{"formula": "vacuum-separated Hf0.5Zr0.5O2 (110) slab containing 8 cation planes and constructed from the non-centrosymmetric orthorhombic structure (space group Pca2_1)", "case": "polar axis along c, alternating Hf and Zr planes, 1 HF adsorbed per 37 Å² surface cell on each side", "xc": "one-shot HSE06 on r2SCAN+rVV10 orbitals and geometries", "remark": "not checked against measurements", "surface energy (mean of both faces, relative to the crystal and free HF at 0 K) [J/m2]": 0.43, "energy relative to the bulk monoclinic (P21/c) phase and free HF at 0 K [meV per cation]": 189.6, "energy of the crystal that it was cut from relative to the bulk monoclinic (P21/c) phase [meV per cation]": 66.7, "energy change from the bare film (per HF taken up, negative if favorable) [eV]": -2.676}
{"formula": "the N-terminated rock-salt TaN(111) / fcc Cu(111) junction", "case": "listed from the bottom up, matched at 9:13 surface cells, strained by up to 1.2%, each crystal's close-packed rows turned from the last one's by 14°", "xc": "r²SCAN", "remark": "an idealized interface", "net Bader charge per area of the lower TaN [e/nm²]": -3.6, "net Bader charge per area of the upper Cu [e/nm²]": 3.6}
{"formula": "the aqueous conversion of [Ni(C3H2O4)2(H2O)2]²⁻ (octahedral, triplet, ligand bound by 4 carboxyl O) to [Ni(C3H2O4)2]²⁻ (square planar, singlet, ligand bound by 4 carboxyl O)", "case": "balanced by liquid water; ligand, in any protonation state: malonate", "xc": "ωB97M-V/SMD//B3LYP-D4 with no outer waters", "remark": "not checked against measurements", "standard Gibbs energy change at 25 °C [kJ/mol]": 70.0}
{"formula": "rupture of the Si–N bond of Si(NHSiH3)(OSiH3)(OH)-NHSiH3 (a model cluster for silicon oxynitride) by a water molecule with the aid of H3PO4 in aqueous solution", "case": "microsolvated by 3 extra waters, 1 mol/L etchant, associative route", "xc": "ωB97M-V/SMD//B3LYP-D4", "remark": "this method missed its lab check", "electronic energy of the reactant complex relative to the separated reactants [kJ/mol]": -39.1, "electronic energy of the first transition state relative to the separated reactants (Si-O forms) [kJ/mol]": -29.4, "electronic energy of the first intermediate relative to the separated reactants (adduct) [kJ/mol]": -45.7, "electronic energy of the second transition state relative to the separated reactants (H transfer) [kJ/mol]": -39.6, "electronic energy of the second intermediate relative to the separated reactants (adduct) [kJ/mol]": -48.7, "electronic energy of the third transition state relative to the separated reactants (Si-N breaks) [kJ/mol]": -41.2}
{"formula": "gas-phase ion-pair formation e⁻ + ZnEt(SH) → Zn(SH)⁻ + C2H5⁺ + e⁻", "xc": "r2SCAN-D4//ωB97X-D3(BJ)", "remark": "not checked against measurements", "thermochemical threshold energy at 0 K [eV]": 9.28}
{"formula": "rutile TiO2", "sg": "#136", "case": "N interstitial defect, growth conditions chosen to minimise the dopant's formation energy, N chemical potential -1.03 eV referenced to the element", "xc": "r2SCAN with HSE06 band edges", "remark": "a lower state may be missing; not checked against measurements", "formation energy with Fermi level at valence band top (charge -3) [eV]": 12.30, "formation energy with Fermi level in mid gap [eV]": 4.83}
{"formula": "interstitial O at the Σ11 (113)[1-10] symmetric tilt grain boundary in L12 Al3Sc", "case": "with 0.9 solute atoms per square nanometre", "xc": "r²SCAN", "shortest O-Al distance [Å]": 1.83, "shortest O-Sc distance [Å]": 2.12, "Bader charge of the O solute [e]": -1.75, "expansion normal to the boundary, relative to the clean one [Å]": 0.05}
{"formula": "alpha-Al2O3", "case": "complex formed by Ge on the Al site and an O vacancy, charge state -2, total spin 1/2, approximate point group C1", "xc": "DD-PBE0 on HSE06 geometries", "net spin on all the Al atoms [electrons]": 0.16, "net spin on all the Ge atoms [electrons]": 0.52, "net spin on all the O atoms [electrons]": 0.32}
{"formula": "single gas-phase pair of neutral Na and Ge atoms", "case": "lowest-energy state found, classical scattering from the repulsive branch, as a function of c.m. collision energy", "xc": "scalar-relativistic LDA", "remark": "not checked against measurements", "momentum-transfer cross section (at 100 eV) [Å²]": 2.83, "momentum-transfer cross section (at 300 eV) [Å²]": 1.69, "momentum-transfer cross section (at 1000 eV) [Å²]": 0.812, "momentum-transfer cross section (at 3000 eV) [Å²]": 0.371}
{"formula": "bare C54-TiSi2(001)", "case": "reaction AcOH → C2H3O2* + H* (by C-H scission; AcOH = acetic acid), 1.57 nm² cell", "xc": "rev-vdW-DF2//r2SCAN+rVV10", "remark": "r2SCAN+rVV10 missed its lab check on barriers; includes a rearrangement of the surface; the slab has a lower form", "activation barrier (from the adsorbed state) [eV]": 1.65}
{"formula": "amorphous indium gallium zinc oxide with an atomic ratio of In:Ga:Zn = 1:3:2", "case": "O atom (neighbours Ga at 1.84 Å (which has 4 O), Ga at 1.88 Å (3 O), Ga at 2.18 Å (5 O); 2.96 Å from the defect) at an O vacancy (charge +1; the missing O was bonded to 3 Ga; nearest metals Ga at 1.7 Å, Ga at 1.9 Å, Ga at 2.2 Å, Ga at 3.4 Å and Ga at 3.5 Å)", "xc": "LAK on r2SCAN geometries", "remark": "not checked against measurements; a learned potential made the glass; this form is never the stable one in HSE06", "isotropic ¹⁷O hyperfine coupling [MHz]": -49.7, "principal ¹⁷O hyperfine value (smallest in size) [MHz]": -32.9, "principal ¹⁷O hyperfine value (middle in size) [MHz]": -33.0, "principal ¹⁷O hyperfine value (largest in size) [MHz]": -83.1}
{"formula": "WCl5 adsorbed on bare amorphous InGaZnO4", "case": "coverage 0.86 per nm², intact", "xc": "r2SCAN+rVV10", "remark": "partly dissociated, with a bond stretched by over 18%; one small patch, and a learned potential made the glass; a bond of the surface opens", "net Bader charge on the adsorbate [e]": -0.20, "vacuum level shift on adsorption [eV]": 0.23, "magnitude of the adsorbate's Hirshfeld spin moment [μB]": 1.01}
{"formula": "the reaction MoO(OH)* → MoO2* + H* on Mo/N-terminated β-Mo2N(001)", "xc": "rev-vdW-DF2", "remark": "this method puts whole depositions too far uphill", "reaction energy (each species adsorbed separately) [eV]": -0.51}
{"formula": "gaseous WHF3", "case": "name: trifluorohydridotungsten", "xc": "CCSD(T)//ωB97X-D3(BJ)", "remark": "not checked against measurements", "vertical ionization energy [eV]": 9.04, "adiabatic ionization energy [eV]": 8.66, "vertical electron affinity [eV]": 0.20}
{"formula": "the reaction Ti(NH3)Cl3* → Ti(NH2)Cl3* + H* on N/Ti-terminated TiN(100)", "xc": "optB88-vdW//rev-vdW-DF2", "remark": "this method puts whole depositions too far uphill", "reaction energy (each species adsorbed separately) [eV]": -0.70}
{"formula": "gaseous Ru(CO)(N2)", "case": "name: carbonyl(dinitrogen)ruthenium", "xc": "ωB97M-V//ωB97X-D3(BJ)", "Ru 4d share of the orbital emptied by vertical ionization [%]": 100, "root-mean-square radius of the orbital emptied by vertical ionization [Å]": 1.1}